According to DFT-HSE06, AgCs3Te (space group No. 62) has a calculated minimum vertical gap between the valence and conduction bands of 2.09 eV and a calculated E_gap with SO coupling of 2.01 eV.

At the r²SCAN+rVV10 level, NaMgAl6Te10 (space group P1) shows a calculated energy gap of 1.89 eV.

According to DFT-PBEsol, Rh2CuTe4 (space group No. 12) has a calculated energy gap of 0.00 eV.

According to DFT-r2SCAN, Ba7B30 (space group No. 123) has a surface energy weighted by Wulff facet area fractions of 0.60 J/m², a dominant facet family's share of the equilibrium crystal shape (ECS) area of 78 % and a Wulff shape elongation of 1.

At the r²SCAN+U level, a neutral V_O center in W4MgO12 (space group No. 1) (oxygen-rich environment) shows a ΔEf of 4.36 eV.

According to r²SCAN+U, the Mn2Mg5O8 (100) surface (space group No. 71) has an E_surf of 2.57 J/m².

According to r²SCAN+U, Fe8CuBa7As16O44 (space group No. 6) (element: Cu) has a main component Vzz of the copper EFG tensor of -5.48 10²¹ V/m², an asymmetry parameter of the electric field gradient at the copper site of 0.31, a ⁶³Cu nuclear quadrupole coupling constant (NQCC) of 29.14 MHz and a nuclear quadrupole resonance (NQR) frequency of copper-63 of 14.8 MHz.

At the DFT-r2SCAN level, Ti24PtBa5O54 (space group No. 25) shows a net magnetization of 0.00 Bohr magnetons per atom.